Calculations on the gas-phase dissociative ionization e⁻ + MoCl3(NCMe) → MoCl2(NCMe) + Cl⁺ + 2 e⁻ (NCMe: acetonitrile) with ωB97M-V//ωB97X-D3(BJ) (remark: not checked against measurements) yield a thermochemical threshold at 0 K of 16.11 eV. With r2SCAN meta-GGA, we obtain for W segregated to the coincidence interface between Mo(110) and Ru(0001) (area per solute 1.05 nm², surface cell ratio 15:16, relative rotation 24.7°, residual Ru strain 3% / 0.9%) (remark: not checked against measurements; an idealized interface, with no sites tried inside the Ru) a min E_seg vs. substitutional solute in bulk Mo (E_seg < 0: segregation favored) of 0.01 eV.